{"formula": "alpha-LiNH2", "sg": "I-4", "xc": "hybrid DFT (HSE06)", "calculated VBM–CBM gap [eV]": 4.9}
{"formula": "Hf3RuB4", "sg": "Pmmm", "xc": "a learned potential, which relaxed it where DFT didn't", "V (MLIP-relaxed) [Å3/atom]": 11.67, "formation energy ΔEf predicted by a machine-learned interatomic potential (MLIP) for its own relaxed structure [eV per atom]": -0.963, "MLIP E_hull (MLIP-relaxed structure) [meV atom⁻¹]": 49}
{"formula": "MgIrBe", "sg": "P-62m", "xc": "a learned potential, which relaxed it where DFT didn't", "V (MLIP-relaxed) [Å3/atom]": 13.35, "formation energy ΔEf predicted by a machine-learned interatomic potential (MLIP) for its own relaxed structure [eV per atom]": -0.225, "MLIP E_hull (MLIP-relaxed structure) [meV atom⁻¹]": 245}
{"formula": "RbAgTe", "sg": "Pnma", "xc": "HSE06+D3", "total magnetic moment per atom [Bohr magnetons per atom]": 0.0}
{"formula": "Ca2Pd2In", "sg": "C2/c", "xc": "r2SCAN+rVV10", "largest intraband plasma frequency [eV]": 3.54, "plasma frequency ratio (largest/intermediate)": 1.4}
{"formula": "TlTaOI4", "sg": "C2", "xc": "r2SCAN+rVV10", "volume per atom [Å3/atom]": 32}
{"formula": "Li2PtSb", "sg": "F-43m", "case": "element: Sb", "xc": "PBEsol, harmonic", "lowest Γ-point optical phonon frequency (PBEsol, negative if imaginary) [cm⁻¹]": 122, "PBEsol maximum zone-center phonon frequency without the nonanalytic term [cm⁻¹]": 371, "minimum phonon wavenumber over wave vectors that double the unit cell (DFT-PBEsol, negative when imaginary) [cm⁻¹]": 37, "most negative phonon frequency (PBEsol, 0 if no imaginary modes) [cm⁻¹]": 0, "maximum phonon frequency (PBEsol) [cm⁻¹]": 392, "⟨ωph⟩ from PBEsol [cm⁻¹]": 213}
{"formula": "glaserite-type thallium molybdate", "sg": "P-3m1", "xc": "hybrid DFT (HSE06)", "calculated direct gap Eg^dir [eV]": 4.05, "calculated band gap with SOC [eV]": 3.66}
{"formula": "glaserite-type rubidium lutetium double phosphate", "xc": "DFT (r2SCAN)", "total magnetic moment per atom [Bohr magnetons per atom]": 0.0}
{"formula": "EuCl9", "sg": "P1", "xc": "r2SCAN+rVV10", "remark": "the magnetic order is undecided", "maximum local moment m_max [μ_B]": 6.23, "μ_0M_s [T]": 0.25, "abs(P(EF)) [%]": 80, "energy change from FM to the most stable non-FM ordering [meV per magnetic atom]": 2}
{"formula": "CsBrF2", "sg": "I4/mcm", "xc": "r2SCAN+rVV10", "total magnetic moment per atom [Bohr magnetons per atom]": 0.0}
{"formula": "Ga2Al7", "sg": "Cmmm", "case": "temperature: 800", "xc": "PET-MAD, by heating in classical dynamics", "transition temperature Ttr for the first symmetry change of the mean structure (uMLIP molecular dynamics) [K]": 225}